crystal & case & functional & remark & result \\
\hline
O vacancy close to the o-Hf0.5Zr0.5O2(100)/a-Al2O3 heterointerface & mixed Al/Hf/Zr coordination (2/1/1), 0.1 Å inside a-Al2O3 from interface 2 & HSE06 & one site in one model; this method missed its lab check & isotropic Zr-91 hyperfine coupling of the atom with the most spin (charge state +1) -79.6 MHz \\
O vacancy with 2 H atoms added near the interface between orthorhombic Hf0.5Zr0.5O2(100) and amorphous SiO2 & 5.9 Å deep in the o-phase Hf0.5Zr0.5O2, relative to interface 1 & HSE06 & one site in one model; the passivant doesn't stay bonded at the defect; this method missed its lab check & isotropic Zr-91 hyperfine coupling of the atom with the most spin (charge state +3) -127.9 MHz \\